Computed values

Compound, Case, Method, QTAIM charge of the Si atom with the defect in the -1 charge state [e], QTAIM charge of the Si atom with the defect in the -2 charge state [e]
CuAu-ordered Ga0.5Al0.5As, "Si interstitial (Si_i), an ordered alloy", r2SCAN meta-GGA, -0.54, -0.91